Simulation summary

r2SCAN+rVV10 gives the ligand transfer F* + AlCl(CH3)2 → Cl* + AlF(CH3)2, which hands Cl to the added Zr atom (originally bonded to 6 F) on β-ZrF₄(100) plus one ZrF₄ formula unit (surface unit cell of 1.54 nm²) a length of the Cl–Zr bond formed in the reaction, in the product geometry of 2.35 Å.